Simulation summary

## Ca₂MgRh₅B₂ in #127
r²SCAN results
Bader volume averaged over Ca sites: 11.4 Å³
Bader volume averaged over Mg sites: 5.6 Å³
Bader volume averaged over Rh sites: 20.0 Å³
Bader volume averaged over B sites: 7.6 Å³